DFT results

## tetragonal Hf₂Ni₈AgHg (space group P4̄m2), 1 + 1 superlattice
mBEEF results
near-Fermi-level density of states (DOS, window half-width ≈ 0.4 eV): 0.671 states/eV per atom

## orthorhombic Ca₂Ir₂In (space group Immm)
vdW-DF-C09 results
near-Fermi-level density of states (DOS, window half-width ≈ 0.4 eV): 0.498 states/eV per atom

## YSn (space group Cmcm)
r²SCAN results
near-Fermi-level density of states (DOS, window half-width ≈ 0.4 eV): 0.509 states/eV per atom

## Nb6GaPt (space group Pm-3)
vdW-DF-cx results
near-Fermi-level density of states (DOS, window half-width ≈ 0.4 eV): 1.179 states/eV per atom

## tetragonal Y₃PdZn₂ (space group P4/mmm)
WC results
near-Fermi-level density of states (DOS, window half-width ≈ 0.4 eV): 0.703 states/eV per atom

## trigonal vanadium ditelluride (space group P3̄m1)
rVV10 results
near-Fermi-level density of states (DOS, window half-width ≈ 0.4 eV): 0.874 states/eV per atom
degree of spin polarisation around E_F: 62.98 %
shear modulus (VRH average): 9.32 GPa
Young's modulus E in the Hill approximation: 25.72 GPa
elastic stiffness constant C11: 53.76 GPa
elastic stiffness constant C12: 43.21 GPa

## hexagonal La₂NiCuAs₂ (space group P6̄m2)
TM results
near-Fermi-level density of states (DOS, window half-width ≈ 0.4 eV): 0.648 states/eV per atom

## orthorhombic RuCo (space group Pmma)
LDA results
near-Fermi-level density of states (DOS, window half-width ≈ 0.4 eV): 1.358 states/eV per atom
degree of spin polarisation around E_F: 4.78 %
largest atomic spin magnetic moment: 0.394 Bohr magnetons

## orthorhombic TiNiPt₂Al₂ (space group Amm2)
r²SCAN results
near-Fermi-level density of states (DOS, window half-width ≈ 0.4 eV): 0.646 states/eV per atom

## trigonal Ru₃Co₂Cu (space group P3m1)
MS0 results
near-Fermi-level density of states (DOS, window half-width ≈ 0.4 eV): 0.718 states/eV per atom
degree of spin polarisation around E_F: -20.50 %
largest atomic spin magnetic moment: 1.991 Bohr magnetons

## rhombohedral niobium gallium carbide (space group R3m)
vdW-DF3-opt1 results
near-Fermi-level density of states (DOS, window half-width ≈ 0.4 eV): 0.370 states/eV per atom

## Ca4Cu3Ag3Ga2 (space group R-3m), 2 + 2 superlattice
r2SCAN+SOC results
near-Fermi-level density of states (DOS, window half-width ≈ 0.4 eV): 0.458 states/eV per atom